Simulation summary

PdCu₄ in No. 87, under uniaxial strain of +2.25% in the [001] direction / r²SCAN+SOC / electronic DOS in a window of about ±0.2 eV centered on the Fermi energy 0.309 states/eV per atom / strain energy 1.535 meV atom⁻¹ / uniaxial stress (+ tensile, − compressive) 1.860 GPa